First-principles data

Within r2SCAN on HSE06 geometries, an Al-vacancy complex (AlC–VC) in cubic C [Fd-3m, cubic] (charge 0, spin 1/2, about Cs symmetry, nucleus: C with 3 C at 1.51 to 1.52 Å and 1 Al at 2.06 Å, with the most spin) (remark: in a test radical the isotropic part was over 25% off the all-electron value) is found to have an A_iso(¹³C) of 104 MHz and an anisotropic ¹³C HFC A_aniso (A∥ = A_iso + 2A_aniso) of 31.3 MHz.
A Rh interstitial defect (Rh_i) in 4H-SiC (4H polytype, charge +1, spin 1, about C3v symmetry, nucleus: C with 4 Si at 1.88 to 1.90 Å, 5.0 Å from the atom with the most spin, mean of 6 alike) was studied in PBEsol on HSE06 geometries (remark: the ground state is unsure), where its A_iso(¹³C) equals 4.13 MHz, its anisotropic ¹³C HFC A_aniso (A∥ = A_iso + 2A_aniso) equals 0.29 MHz and its Voronoi atomic spin population ρ equals 0.006 electrons.